First-principles data

r2SCAN+rVV10 run on triclinic Al₁₂F₄₈O₁₂ (P-1) finished: volume = 11.7 Å³/atom
r2SCAN+rVV10 run on NaCl-type tin telluride finished: bulk modulus = 47 GPa [observed: bulk modulus 44.7 GPa (cubic, single crystal, 150 K, from single-crystal elastic constants)]
r2SCAN+rVV10 run on tetragonal Ga₄Sb₂SeSn (102) surface (I-42m) finished: surface energy = 0.67 J/m2
HSE06 run on BiGaO3 (P31) finished: calculated band gap = 4.48 eV